First-principles data

Within rev-vdW-DF2, 2L WSe2 (R-type, midpoint of the AbA BcB → AbA CaC path) (anion sites in capitals, lowest plane first, at a biaxial strain of +4%) (remark: not checked against measurements; sensitive to the choice of valence shells) is found to have a ΔE_tot w.r.t. AbA BcB stacking of 19.42 meV per unit cell and an interlayer spacing d (between the facing atomic planes) of 3.242 Å. Within optB86b-vdW, a 0°-aligned MoS2/MoS2 bilayer with both layers on AbA sites (anion sites in capitals, lowest plane first, at a biaxial strain of -4%) (remark: not checked against measurements; sensitive to the choice of valence shells) is found to have a ΔE_tot w.r.t. AbA BcB stacking of 58.40 meV per unit cell and an interlayer spacing d (between the facing atomic planes) of 3.643 Å.